- ordered Sb₂S₁.₅Se₀.₅Te [No. 160], +1.8% shear strain between [11-20] and [1-100]: PET-MAD-S 1.6+D3(BJ) (machine-learned potential) (remark: without LO-TO splitting) highest zone-center phonon frequency 265 cm-1
- ZnMoN2 [P63/mmc]: PET-MAD-S 1.6+D3(BJ) (machine-learned potential) (remark: without LO-TO splitting) highest zone-center phonon frequency 753 cm-1
- ordered YBr₂I₀.₅Cl₀.₅ [No. 8]: r2SCAN+D3(BJ) (remark: without LO-TO splitting) highest zone-center phonon frequency 249 cm-1
- Pb₂TlRbCl₆ [No. 146]: HSE06 (remark: without LO-TO splitting) highest zone-center phonon frequency 234 cm-1